Q: What does r²SCAN give for YSc2AlN4 [Cccm]?
A: The ΔHf is -1.77 eV/atom.

Q: What does PBE give for BaSrO2 [R-3m] (-4.5% biaxial strain in the (0001) plane, other dimensions held)?
A: The mean nearest-neighbour (NN) spacing is 2.594 Å, the shortest Ba–neighbor distance in the first coordination shell is 2.693 Å and the d_max from Ba to its first coordination shell is 2.693 Å.